DFT results

α-quartz SiO2 (space group P3221), Al on Si's site next to Al on Si's site, charge -1, spin 1/2, about C1 symmetry, nucleus: Si with 4 O at 1.58 to 1.63 Å, 3.59 Å from the atom with the most spin | DD-PBE0 on HSE06 geometries (remark: the isotropic part lacks core polarization) | isotropic hyperfine constant a(²⁹Si): 1.62 MHz | anisotropic part b of the silicon-29 hyperfine interaction (where A∥ = a + 2b): -0.36 MHz
amorphous In-Ga-Zn-O (In:Ga:Zn = 2:2:1), O atom (bonded to 1 In and 2 Ga at 1.86 to 2.12 Å), pristine structure from quench run 8 | r²SCAN with semicore states (remark: such values missed their lab check; a learned potential made the glass) | ¹⁷O quadrupole coupling constant (C_Q): 4.54 MHz
H at an interstitial site in amorphous In-Ga oxide (In:Ga = 1:2 at. ratio), Δμ = 0 relative to ½H₂, EF = CBM, sample 8 with 180 atoms | HSE (remark: a learned potential made the glass; not checked against measurements; includes a lasting rearrangement of the glass) | ΔEf of OH adjacent to two trapped electrons at its lowest-energy site (q = -1): -0.10 eV
bare Ru(0001), reaction [C5H6O2]H* + HfCp(NMe2)3 → [C5H6O2]Hf(C5H5)(NMe2)2* + HNMe2 (HfCp(NMe2)3 = (cyclopentadienyl)tris(dimethylamido)hafnium) at a full inhibitor layer of acetylacetone (enol) (bound by Hacac → C5H7O2* + ½ H2; 2.5 per nm²), 1.57 nm² cell | r²SCAN+rVV10 | partial charge of the reacting O atom at the transition state from Bader analysis: -1.17 e | partial charge of the reacting H atom at the transition state from Bader analysis: 0.58 e | partial charge of the reacting Hf atom at the transition state from Bader analysis: 2.36 e | partial charge of the reacting N atom at the transition state from Bader analysis: -1.21 e
the aqueous cleavage of the Si-O bond of Si(OH)2F-OSiH3 (a cluster model of SiO2) by water (helped by H2SO4), 3 further explicit waters, etchant at 1 mol/L, its parts already together, associative path | PBE0-D3(BJ)/SMD//B3LYP-D4 (remark: this method missed its lab check) | relative Gibbs energy of TS4 (Si-O bond breaking, 25 °C, separated reactants set to zero): 66.5 kJ/mol | Gibbs free energy change from the separated reactants to the product complex at 25 °C: 25.3 kJ/mol
titanium monosilicide (TiSi) (space group Pnma), Al on the Ti site | r²SCAN | relaxation volume V_rel calculated with a supercell of 192 lattice sites: 0.9 Å3 | shortest defect–Si distance: 2.50 Å | displacement of the Al defect atom from its site center: 0.14 Å | Bader charge of the Al defect atom: 1.91 e
homogeneous gas-phase protolytic reaction between SiCl(CH₃)₃ and N₂H₄ producing SiCl(CH₃)₂(NHNH₂) and CH₄ | ωB97X-D3(BJ) | entropy change from separated reactants to the transition state on the singlet potential energy surface at 298 K and 1 bar: -169.1 J/(mol K) | ZPE correction to the singlet barrier height measured from the isolated reactants: -4.7 kJ/mol
aqueous [Ta(C4H4O5)(OH)3(H2O)], distorted octahedral, singlet, ligand bound by 1 alcohol O and 1 carboxyl O, protonated at carboxyl O; ligand, in any protonation state: L-malate | ωB97M-V/SMD//B3LYP-D4 with no outer waters | IAO-derived charge on the tantalum atom: 1.99 e | intrinsic atomic orbital charge on the L-malate ligand: -1.04 e | average net charge per OH⁻ ligand from IAO population analysis: -0.38 e | IAO-derived charge of the aquo ligand: 0.18 e | IAO charge on the most positive H: 0.443 e
one Nb atom on free-standing pristine monolayer 1H-MoS2, where it lands | r²SCAN+rVV10 (remark: this method missed its lab check) | distance from the sheet's mid-plane: 2.93 Å
a-HfO₂ (6.7 OH/nm²), reaction O-H* + Hf(MeCp)2Me2 → O-Hf(MeCp)Me2* + MeCpH (Hf(MeCp)2Me2 = dimethylbis(methylcyclopentadienyl)hafnium) at a full inhibitor layer of aniline (bound by aniline + OH* → C6H6N* + H2O; 4.2 per nm²), surface cell area 1.19 nm² | rev-vdW-DF2//r²SCAN+rVV10 (remark: not checked against measurements; from a constrained structure, not a true saddle; one patch of a glass that a learned potential made) | transition-state energy relative to the separated reactants: 5.99 eV | transition-state energy difference between the inhibited and uninhibited surfaces (inhibited − uninhibited, each at its best site): 5.86 eV
a-Si₃N₄ with 4.3 NH₂/nm² and 4.3 NH/nm², reaction N-H* + Ti(NMe2)4 → N-Ti(NMe2)3* + HNMe2 (Ti(NMe2)4 = tetrakis(dimethylamido)titanium), at a gas pressure of 10 Pa, in a 1.16 nm² simulation cell | transition-state theory on r²SCAN+rVV10 (remark: this method missed its lab check on sticking probabilities; its edge-sharing tetrahedra may be unusually reactive; one patch of a glass that a learned potential made; the slab has a lower form) | log10 of the net rate per site in s⁻¹ at 150 °C, ignoring competing reactions: 0.9 | log10 of the net rate per site in s⁻¹ at 250 °C, ignoring competing reactions: 0.0 | log10 of the net rate per site in s⁻¹ at 350 °C, ignoring competing reactions: -0.7 | log10 of the net rate per site in s⁻¹ at 450 °C, ignoring competing reactions: -1.1
single molybdenum adatom at a close-packed step of Ir(100) | r²SCAN+rVV10 | energy change for attachment to the step from the lower terrace, relative to the terrace site: -0.270 eV
amorphous InGaZnO4 of low density (4.75 g/cm³), O atom (bonded to 1 In, 1 Ga and 1 Zn; to 2 In, 1 Ga and 1 Zn without the defect; 2.98 Å from the defect) at an O vacancy (charge 0; the missing O was bonded to 1 In, 1 Ga and 2 Zn; nearest metals Zn at 2.1 Å, Ga at 2.2 Å, In at 2.3 Å, Zn at 2.4 Å and Zn at 3.0 Å) | HSE06 on r²SCAN geometries (remark: such values missed their lab check; a learned potential made the glass; the sign means little, as η is near 1) | ¹⁷O quadrupole coupling constant (C_Q): 3.86 MHz
initially bare anatase TiO2(101), after replacing 1.7 O per nm² by 2 F each, 1.16 nm² cell | r²SCAN+rVV10 | number of cleaved back bonds in the supercell: 0.0
wurtzite GaN (space group P63mc), Ta on Ga's site, charge +2, no free-carrier scattering, 1e20 defects/cm³ | PBEsol (partly with r²SCAN force constants) + T-matrix and Boltzmann transport (remark: the same calculation in r2SCAN missed its lab check on dopants that give free carriers; the defect's scattering is probably a little low; from a small supercell, whose images affect the defect strongly) | average inverse phonon lifetime due to defects at 1 THz: 0.19 ns⁻¹ | average inverse phonon lifetime due to defects at 1.5 THz: 1.1 ns⁻¹ | average inverse phonon lifetime due to defects at 2 THz: 4.5 ns⁻¹ | average inverse phonon lifetime due to defects at 3 THz: 64 ns⁻¹ | average inverse phonon lifetime due to defects at 4 THz: 75 ns⁻¹ | average inverse phonon lifetime due to defects at 6 THz: 48 ns⁻¹
clean (111) surface of copper, tetrakis(ethylmethylamido)hafnium adsorbed on a full inhibitor layer of acetylacetone (enol) (bound by Hacac → C5H7O2* + ½ H2; 2.7 per nm²), less one molecule per cell,, surface cell area 1.48 nm² | transition-state theory on optB88-vdW//r²SCAN+rVV10 (remark: not checked against measurements; with estimated vibrations) | Arrhenius Ea for molecular desorption at 250 °C: 1.32 eV | log10 of the rate coefficient for molecular desorption in s⁻¹ at 150 °C: 4.7 | log10 of the rate coefficient for molecular desorption in s⁻¹ at 250 °C: 7.7 | log10 of the rate coefficient for molecular desorption in s⁻¹ at 350 °C: 9.8
amorphous In-Ga-Zn-O (In:Ga:Zn = 2:1:2), Ga atom (neighbours O at 1.83, 1.85 and 1.88 Å; nearest metal Zn at 2.83 Å; 1.68 Å from the defect) with the most spin in its sphere at an O vacancy (charge +1; the missing O was bonded to 1 In, 1 Ga and 1 Zn; nearest metals Ga at 1.7 Å, Zn at 2.0 Å, In at 2.1 Å, In at 3.3 Å and Zn at 3.4 Å) | LAK on r²SCAN geometries (remark: not checked against measurements; a learned potential made the glass; the structure isn't a minimum in HSE06; the isotropic part lacks core polarization; this form is never the stable one in HSE06) | isotropic ⁶⁹Ga hyperfine interaction A_iso: 1168 MHz | ⁶⁹Ga hyperfine tensor principal component with the smallest absolute value: 1110 MHz | principal value of A(⁶⁹Ga) with the second-largest magnitude: 1111 MHz | largest-magnitude principal value of the ⁶⁹Ga hyperfine tensor: 1284 MHz
perovskite-phase BaTiO₃, P4mm structure, constrained to the SrRuO₃ lattice in the (001) film plane | DFT-LDA (remark: not checked against measurements) | strain energy relative to the unstrained cell: 39.1 meV per formula unit | mean biaxial stress (negative if compressive): -5.8 GPa | in-plane biaxial strain (tensile positive): -2.12 %
gas-phase ionizing electron–GeOBr₂ collision yielding Br + GeOBr⁺ + 2e with the ion in a rearranged structure | CCSD(T)//ωB97X-D3(BJ) (remark: not checked against measurements) | thermodynamic threshold (T = 0 K): 11.67 eV
gas-phase reaction Al(CH3CH(CH3)O)(N(CH3)2)2 → Al(CH3CH(CH2)O)(N(CH3)2) + HN(CH3)2 | ωB97M-V//PBE0-D3(BJ) (remark: not checked against measurements) | reaction enthalpy at 298 K: 171.5 kJ/mol
formation of cyclo[CH₂CH₂CH₂CH₂CHCH]* and H* from cyclo[CH₂CH₂CH₂CH₂CH₂CH]* on the Mo(110) facet | rev-vdW-DF2 (remark: not checked against measurements) | reaction energy at infinite separation of the adsorbed species: -0.76 eV
elemental silicon (Si) (space group Fd3̄m), ordered alloy formed by replacing 1 out of every 16 Si atoms with C, Si₁₅C (F4̄3m), uncharged cell, stretched in the [111] direction with all other strains free to relax | RPBE (remark: the structure may change to another form before the highest stress) | true tensile stress at 22.5% strain: 14.3 GPa | true tensile stress at 25% strain: 13.4 GPa
elementary step AlClI₂* + * → AlI₂* + Cl* on Al₃Ti(110) with Al termination | r²SCAN+rVV10//rev-vdW-DF2 (remark: this method puts whole depositions too far uphill) | reaction energy at infinite separation of the adsorbed species: 0.11 eV
Ag substitutionals on Si sites at the (011) TB in C54 TiSi₂, 0.88 solute atoms per nm², with a the shortest axis and c the longest | r²SCAN (remark: not checked against measurements) | segregation energy at the most favorable site relative to the corresponding bulk TiSi₂ site, negative if segregating: -0.37 eV
diamond (carbon), substitutional Cl, charge -2, spin 1/2, about Cs symmetry, nucleus: C with 4 C at 1.53 to 1.55 Å, 2.35 Å from the atom with the most spin | PBEsol on HSE06 geometries | A_iso(¹³C): 17.1 MHz | ¹³C anisotropic hyperfine parameter b (A∥ = a + 2b): 1.04 MHz | spin density integrated over the atom's Voronoi cell: 0.015 electrons
non-crystalline Al₂O₃ carrying 7.2 fluorine atoms per nm² of surface, O atom (bonded to H and C, and to Al of the surface) of intact adsorbed MeOH, surface coverage 0.90 nm⁻² | r²SCAN ΔSCF on r²SCAN+rVV10 geometries (remark: its lab check passed, but had no case like this; one small patch, and a learned potential made the glass; the surface is metastable, as it has a lower form) | O 1s core-level binding energy (CLBE, from the surface's pre-adsorption vacuum level, aligned to one measured peak): 541.44 eV | XPS chemical shift of O 1s from the substrate component: 3.72 eV | initial-state component of the O 1s binding energy shift with respect to the substrate line: 2.42 eV | O 1s XPS shift due to final-state effects, measured from the substrate's own peak: 1.30 eV
AlMo₃ (space group Pm3̄n), randomly distributed substitutional Mo on Al sites, c = 12.0/100 per lattice site, or 48% relative to Al sites only | r²SCAN on PBEsol geometries | approximate percentage of the projected density of states at EF on Al atoms: 0.0 % | approximate percentage of the projected density of states at EF on Mo atoms: 100 %
Mo((CH3)3CN)2(N(CH3)2)2(NH3) adsorbed on Mo/N-terminated β-Mo2N(001) | rev-vdW-DF2 (remark: the program warned about an electronic state) | shortest bond from adsorbate Mo to surface Mo: 2.79 Å | shortest interfacial N–Mo bond, adsorbate N to surface Mo: 2.05 Å | shortest interfacial H–Mo bond, adsorbate H to surface Mo: 2.14 Å | maximum C–C bond distance in the adsorbate: 1.55 Å | maximum Mo-N bond length within the adsorbate: 2.27 Å | maximum C-N bond length within the adsorbate: 1.49 Å
amorphous In-Ga-Zn-O (In:Ga:Zn = 4:2:3), In atom (bonded to 6 O; 3.50 Å from the defect) at an O vacancy (charge 0; the missing O was bonded to 2 In and 1 Ga; nearest metals Ga at 1.6 Å, In at 1.8 Å, In at 1.9 Å, In at 3.1 Å and Ga at 3.3 Å) | HSE06 on r²SCAN geometries (remark: such values missed their lab check, which had only other elements; a learned potential made the glass) | ¹¹⁵In quadrupolar coupling constant C_Q: 114 MHz
oxidation of the Ge–H bond in the SiGe cluster model Ge(SiH₃)₂(OH)–H by H₂O₂ in aqueous solution, 3 additional explicit water molecules, 1 M etchant, single-step oxidation | ωB97M-V/SMD//B3LYP-D4 (remark: this method missed its lab check; probably too high, as this functional overestimates saddles with a long O-O bond) | electronic energy of the transition state relative to the separated reactants (Ge-O forms, H-O forms, Ge-H breaks, O-O breaks and 3 H transfers): 107.7 kJ/mol
SiH₂(NH₂)₂⁺ → SiH₂(NH₂)⁺ + NH₂ (gas phase) | ωB97M-V//ωB97X-D3(BJ) (remark: not checked against measurements) | dissociation energy (T = 0 K): 2.14 eV
a 5-atom Ti cluster on Ti(0001), lowest form found, unreacted with the surface | RPBE (remark: the same calculation in r2SCAN+rVV10 missed its lab check; the slab's magnetism may be an artefact) | binding energy per atom relative to isolated adatoms (positive = bound): 0.33 eV | binding energy of one atom to the rest of the adsorbed cluster, relative to an isolated adatom (positive if bound): 0.44 eV | energy per metal atom referenced to the bulk phase of the metal: 0.38 eV | E_bind per atom, free-atom reference (positive = stable): 4.43 eV | E_3 + E_2 − EN (adsorbed clusters, N the total number of atoms): 0.39 eV